Simulation summary

## melilite-type ZnBa2Ge2O7
r2SCAN+U results
frequency of the highest optical mode at q = 0 neglecting LO–TO splitting: 837 cm^-1
fraction of the total IR intensity in the strongest line: 23 %
maximum IR mode intensity: 1449 km/mol per formula unit
volume-normalized sum of all IR mode intensities: 31.75 km/mol per Å³

## Y3Ru [Pnma]
r2SCAN results
frequency of the highest optical mode at q = 0 neglecting LO–TO splitting: 195 cm^-1
min. optical phonon freq.: 32 cm^-1
frequency of Y vibrating in phase with its periodic images: 125.2 cm^-1